Calculated properties

O1-NiO2 [P-3m1], -0.8% uniaxial strain along [1-100]
functional: vdW-DF2
remark: doubtful: it relaxed to a cell whose proportions differ from the given one's by over 8%; without LO-TO splitting
highest zone-center phonon frequency: 598 cm-1

As4O7 [P-1]
functional: MACE-MPA-0+D3(BJ) (machine-learned potential)
remark: without LO-TO splitting
highest zone-center phonon frequency: 758 cm-1